Simulation summary

Q: What does PBEsol on r²SCAN geometries give for Mg at an interstitial site in titanium silicide Ti5Si3 (P6_3/mcm, hexagonal) (remark: not checked against measurements)?
A: The dissolution energy of Mg, referenced to bulk Mg is 2.66 eV.

Q: What does RPBE on rescaled r²SCAN geometries give for the V_P–N complex in molybdenum phosphide MoP (P-6m2, hexagonal) (N coordinated by 6 Mo, vacancy formation energy included, N referenced to N2 gas and removed P to elemental P) (remark: not checked against measurements)?
A: The E_sol (no ZPE) is 2.41 eV and the energy of solution corrected for zero-point vibrations using r2SCAN frequencies is 2.40 eV.

Task: estimate the DFT (r2SCAN) result for Os on Al's site in Ti2AlN (P63/mmc) (remark: not checked against measurements).
Answer: heat of solution of osmium (references: bulk Os and bulk Al) 0.64 eV

Q: What does DFT (r2SCAN) give for an extra Co atom in amorphous silicon oxycarbide with 9% C and no H (charge +1, Fermi level at mid-gap, mean over cells' lowest sites) (remark: not checked against measurements; the glass is a bond-switching model)?
A: The E_sol (ref. bulk Co) is 2.57 eV and the solution energy with a gas-phase Co atom as reference is -2.06 eV.

Q: What does PBEsol on rescaled r²SCAN geometries give for F at an interstitial site in iridium silicide IrSi (Pnma, orthorhombic) (lowest-energy site, F referenced to HF with H2 as by-product) (remark: not checked against measurements)?
A: The E_sol (no ZPE) is 3.51 eV and the energy of solution corrected for zero-point vibrations using r2SCAN frequencies is 3.46 eV.

Task: estimate the PBEsol on rescaled r²SCAN geometries result for the V_C–N complex in vanadium aluminum carbide V2AlC (P6_3/mmc, hexagonal) (N coordinated by 6 V, vacancy formation energy included, N referenced to N2 gas and removed C to elemental C) (remark: not checked against measurements).
Answer: E_sol (no ZPE) -1.45 eV and energy of solution corrected for zero-point vibrations using r2SCAN frequencies -1.42 eV

Q: What does RPBE on r²SCAN geometries give for Mn on Mo's site in Mo2C (Pbcn) (remark: not checked against measurements)?
A: The heat of solution of manganese (references: bulk Mn and bulk Mo) is 0.41 eV.

Task: estimate the r²SCAN+rVV10 result for one H2O molecule in amorphous Hf2Si2O5N2 (at one cell's lowest site, centred 2.17 Å from the nearest atom of the undisturbed glass, closest contact H to O 1.76 Å) (remark: not checked against measurements; a learned potential made the glass; for the intact gas, which may also react with the glass).
Answer: solution energy (relative to the free gas, negative if bound) -0.89 eV and solution-energy zero-point correction ΔE_ZPE 0.13 eV

Task: estimate the DFT (r2SCAN) result for the V_Ir–S complex in iridium oxide IrO2 (P4_2/mnm, tetragonal) (S coordination: 3 O, incl. E_f(V_Ir) vs. elemental Ir, S source: H2S, H2 released) (remark: not checked against measurements).
Answer: E_sol (no ZPE) 3.18 eV and E_sol (with ZPE) 3.12 eV

Task: estimate the DFT (r2SCAN) result for interstitially incorporated Ge in amorphous Ni60Nb40 (inserted into the largest voids, then relaxed, average over sites) (remark: not checked against measurements; a learned potential made the glass).
Answer: E_sol (ref. bulk Ge) -0.29 eV and insertion energy at the transition state of the easiest hop, with respect to bulk Ge 1.00 eV

Task: estimate the DFT (r2SCAN) result for the V_B–F complex in tantalum boride TaB2 (P6/mmm, hexagonal) (F coordinated by 1 B, vacancy formation energy included, F referenced to gas-phase F2 and removed B to elemental B) (remark: not checked against measurements; the real crystal is probably full of vacancies, unlike this ideal one).
Answer: E_sol (no ZPE) 0.82 eV and E_sol (with ZPE) 0.87 eV

Q: What does DFT (r2SCAN) give for a Hf substitutional on Mo in molybdenum carbide MoC (P-6m2, hexagonal) (rich limits from the elemental reference phases or the onset of spontaneous vacancy formation, neglecting secondary compound phases) (remark: not checked against measurements)?
A: The solution energy of Hf under Mo-rich conditions, relative to bulk Hf is 0.47 eV and the solution energy of Hf under C-rich conditions, relative to bulk Hf is 0.04 eV.

Task: estimate the PBEsol on r²SCAN geometries result for interstitial Re in TiB2 (P6/mmm) (remark: not checked against measurements; may not be converged with the cell's size; it pushes an atom of B off its site).
Answer: dissolution energy of Re, referenced to bulk Re 12.99 eV

Q: What does DFT (r2SCAN) give for a Ca substitutional on Zr in zirconium silicide ZrSi2 (Cmcm, orthorhombic) (remark: not checked against measurements)?
A: The heat of solution of calcium (references: bulk Ca and bulk Zr) is 1.73 eV.

Q: What does DFT (r2SCAN) give for a La substitutional on Nb in niobium nitride Nb2N (P-31m, trigonal) (remark: not checked against measurements)?
A: The heat of solution of lanthanum (references: bulk La and bulk Nb) is 2.77 eV.

Q: What does RPBE on r²SCAN geometries give for an Y substitutional on Ti in Ti3SiC2 (P6_3/mmc, hexagonal) (lowest-energy inequivalent site) (remark: not checked against measurements)?
A: The heat of solution of yttrium (references: bulk Y and bulk Ti) is 1.62 eV.

Q: What does DFT (r2SCAN) give for interstitial Ge in NbN (P-6m2) (remark: not checked against measurements; it pushes an atom of N off its site)?
A: The dissolution energy of Ge, referenced to bulk Ge is 9.66 eV.

Q: What does DFT (r2SCAN) give for an isolated Ti atom dissolved in a-SiOₓ of composition x = 1.5 (q = +2, midgap Fermi level, mean over the most stable site in each supercell) (remark: not checked against measurements; the glass is a bond-switching model; the glass settled further in some cells)?
A: The E_sol (ref. bulk Ti) is 2.63 eV and the solution energy with a gas-phase Ti atom as reference is -2.01 eV.

Q: What does DFT (r2SCAN) give for an extra Mo atom in amorphous GeSe (charge +1, Fermi level at mid-gap, mean over cells' lowest sites) (remark: not checked against measurements; a learned potential made the glass)?
A: The E_sol (ref. bulk Mo) is 0.42 eV and the solution energy with a gas-phase Mo atom as reference is -5.19 eV.

Task: estimate the DFT (r2SCAN) result for interstitially incorporated Nb in amorphous Ru80P20 (inserted into the largest voids, then relaxed, average over sites) (remark: not checked against measurements; a learned potential made the glass).
Answer: E_sol (ref. bulk Nb) -0.37 eV

Q: What does PBEsol on r²SCAN geometries give for Ta on Rh's site in RhSi (Pnma) (rich limits set by the pure elements or spontaneous vacancies, ignoring other compounds) (remark: not checked against measurements; may not be converged with the cell's size)?
A: The solution energy of Ta under Rh-rich conditions, relative to bulk Ta is 2.07 eV and the solution energy of Ta under Si-rich conditions, relative to bulk Ta is 0.30 eV.

Task: estimate the optB86b-vdW on r²SCAN geometries result for a Be substitutional on Ti in titanium silicide TiSi2 (Cmcm, orthorhombic) (rich limits from the elemental reference phases or the onset of spontaneous vacancy formation, neglecting secondary compound phases) (remark: not checked against measurements).
Answer: solution energy of Be under Ti-rich conditions, relative to bulk Be 3.75 eV and solution energy of Be under Si-rich conditions, relative to bulk Be 2.05 eV

Q: What does PBEsol on r²SCAN geometries give for an extra Ti atom in silicon-rich hydrogenated amorphous silicon nitride (SiN:H) with 13% H (charge +4, Fermi level at mid-gap, mean over cells' lowest sites) (remark: not checked against measurements; the glass is a bond-switching model; an electronic state is unsure; the guest binds to a flaw of the glass in some cells)?
A: The E_sol (ref. bulk Ti) is 5.52 eV and the solution energy with a gas-phase Ti atom as reference is -0.31 eV.

Task: estimate the RPBE on r²SCAN geometries result for Pd on Ru's site in RuTi (Pm-3m) (rich limits set by the pure elements or spontaneous vacancies, ignoring other compounds) (remark: not checked against measurements).
Answer: solution energy of Pd under Ru-rich conditions, relative to bulk Pd 0.79 eV and solution energy of Pd under Ti-rich conditions, relative to bulk Pd -0.69 eV

Task: estimate the DD-PBE0 on r²SCAN geometries result for an extra Zn atom in amorphous Na2Si2O5 (charge +2, Fermi level at mid-gap, mean over cells' lowest sites) (remark: not checked against measurements; a learned potential made the glass).
Answer: solution energy with a gas-phase Zn atom as reference -2.43 eV

Task: estimate the RPBE on r²SCAN geometries result for a Zr substitutional on Hf in hafnium boride HfB2 (P6/mmm, hexagonal) (rich limits from the elemental reference phases or the onset of spontaneous vacancy formation, neglecting secondary compound phases) (remark: not checked against measurements; may not be converged with the cell's size).
Answer: solution energy of Zr under Hf-rich conditions, relative to bulk Zr -0.06 eV and solution energy of Zr under B-rich conditions, relative to bulk Zr -2.99 eV

Task: estimate the optB86b-vdW on r²SCAN geometries result for an Os substitutional on Hf in hafnium nitride HfN (Fm-3m, cubic) (rich limits from the elemental reference phases or the onset of spontaneous vacancy formation, neglecting secondary compound phases) (remark: not checked against measurements).
Answer: solution energy of Os under Hf-rich conditions, relative to bulk Os 5.44 eV and solution energy of Os under N-rich conditions, relative to bulk Os 3.78 eV

Q: What does PBEsol on r²SCAN geometries give for a Ta substitutional on Si in niobium silicide NbSi2 (P6_222, hexagonal) (remark: not checked against measurements)?
A: The heat of solution of tantalum (references: bulk Ta and bulk Si) is 2.20 eV.

Q: What does HSE06 on r²SCAN geometries give for interstitially incorporated W in amorphous Zr2Al2O7 (q = +6, midgap Fermi level, mean over the most stable site in each supercell) (remark: not checked against measurements; a learned potential made the glass)?
A: The solution energy with a gas-phase W atom as reference is -6.44 eV.

Task: estimate the DFT (r2SCAN) result for a La substitutional on Mo in molybdenum silicide MoSi2 (I4/mmm, tetragonal) (rich limits from the elemental reference phases or the onset of spontaneous vacancy formation, neglecting secondary compound phases) (remark: not checked against measurements; may not be converged with the cell's size).
Answer: solution energy of La under Mo-rich conditions, relative to bulk La 7.30 eV and solution energy of La under Si-rich conditions, relative to bulk La 5.88 eV

Q: What does DD-PBE0 on r²SCAN geometries give for an additional Co atom in BPSG containing three B and two P atoms for every 14 Si atoms (q = +2, midgap Fermi level, mean over the most stable site in each supercell) (remark: not checked against measurements; the glass is a bond-switching model)?
A: The solution energy with a gas-phase Co atom as reference is -2.96 eV.

Task: estimate the RPBE on r²SCAN geometries result for In on Ta's site in Ta4N3 (I4/mmm) (vacancy-ordered rock-salt structure, the lowest of the inequivalent sites) (remark: not checked against measurements).
Answer: heat of solution of indium (references: bulk In and bulk Ta) 3.50 eV